CaLaBiZrO6 (R3); vdW-DF-cx; calculated smallest valence-to-conduction band gap at the same k-point: 3.503 eV